DFT results

Calculations on LiB4N4 in C2/m with r²SCAN+rVV10 yield a K0 of 105 GPa. With r²SCAN, we obtain for PbCe2ThGe4O16 in C2 a K0 of 166 GPa. With r²SCAN+rVV10, we obtain for CaBiO2Cl in P21/m a K0 of 53 GPa. Calculations on ThSiPO2N3 in P21/c with r²SCAN yield a K0 of 174 GPa. With r²SCAN+rVV10, we obtain for ordered K0.5Na0.5GaTi2O6 in C2/c a K0 of 87 GPa. With r²SCAN+U+rVV10, we obtain for copper metavanadate in P-1 a K0 of 45 GPa. Calculations on Zr3Ta8C7 in P-3m1 with r²SCAN yield a K0 of 256 GPa. With r²SCAN, we obtain for Nb5Sb4 in I4/m a K0 of 100 GPa. With r²SCAN+rVV10, we obtain for Rb2NaGdH6 in Fm-3m a K0 of 20 GPa. With r²SCAN+rVV10, we obtain for NiCuZn2Sb in P3m1 a K0 of 112 GPa. Calculations on Na4PbMgIn2Se2S6 in P2/m with r²SCAN yield a K0 of 47 GPa. Calculations on Cd4Te3S in I-42m with r²SCAN yield a K0 of 44 GPa. Calculations on Cu2FeGaO4 in P2/m with r²SCAN yield a K0 of 168 GPa. With r²SCAN+rVV10, we obtain for La7BiO12 in R-3 a K0 of 119 GPa. With r²SCAN, we obtain for ordered Ag2Hg0.5Cd0.5GeS4 in P-4 a K0 of 60 GPa. Calculations on Pa3Ge in Pm-3m with r²SCAN yield a K0 of 114 GPa. Calculations on Ca5YGe3 in Cccm with r²SCAN yield a K0 of 42 GPa. Calculations on UTaO5 in C2/c with r²SCAN+U yield a K0 of 199 GPa. With r²SCAN+rVV10, we obtain for Be3SiO in C2/c a K0 of 97 GPa. Calculations on ordered Li2Hg0.5Cd0.5SnS4 in P-42m with r²SCAN+rVV10 yield a K0 of 43 GPa. Calculations on ordered Ga0.5Al1.5O3 in Ia-3 with r²SCAN yield a K0 of 233 GPa. Calculations on Pd5B2 in C2/c with GGA-PBEsol yield a K0 of 221 GPa. With r²SCAN, we obtain for Ca4TiSn3O12 in R-3 a K0 of 140 GPa. Calculations on Nb3Ir2B4 in Immm with r²SCAN yield a K0 of 293 GPa. Calculations on Ca2HgSn in Fm-3m with r²SCAN+rVV10 yield a K0 of 42 GPa. Calculations on HgZn11Ga4S16Cl4 in P-4 with r²SCAN+rVV10 yield a K0 of 38 GPa. Calculations on (N2O)(SO2F2)3 in P1 with r²SCAN+rVV10 yield a K0 of 10 GPa. With r²SCAN, we obtain for HfTa2Co2CuInSnGe in P3m1 a K0 of 160 GPa. With r²SCAN, we obtain for La3Mg3HfTaO12 in Fddd a K0 of 140 GPa. With r²SCAN, we obtain for Cr3PtN in P-1 a K0 of 160 GPa. Calculations on Ba2Cu5Si2 in C2/m with r²SCAN yield a K0 of 57 GPa. Calculations on CsNb3O8 in Cmcm with r²SCAN yield a K0 of 70 GPa.